DFT results

1. bare Cu(111), reaction [C8H17O3P]H* + RuO4 → [C8H17O3P]RuO3(OH)* at a full inhibitor layer of octylphosphonic acid (bound by OctPO3H2 → PC8H18O3* + ½ H2; 5.4 per nm²), less one molecule per cell,, 1.48 nm² cell: rev-vdW-DF2//r2SCAN+rVV10 (remark: not checked against measurements; the reference layer relaxed to a lower form; the top may be a constrained point on the way into the layer) ETS − E(separated reactants) 0.05 eV
2. amorphous HfO2 with 6.7 F per nm², reaction MoO2Cl2 → MoO2Cl* + Cl* at a full inhibitor layer of (dimethylamino)trimethylsilane (bound by SiMe3(NMe2) + F* → C2H6N* + SiC3H9F; 2.5 per nm²), 1.19 nm² cell: ωB97M-V//r2SCAN+rVV10 (remark: not checked against measurements; from a constrained structure, not a true saddle; one patch of a glass that a learned potential made; the slab has a lower form) ETS − E(separated reactants) -0.93 eV, Ea from the adsorbed state 0.35 eV, inhibitor-induced shift in transition-state energy (inhibited minus uninhibited surface, each at its best site) 0.02 eV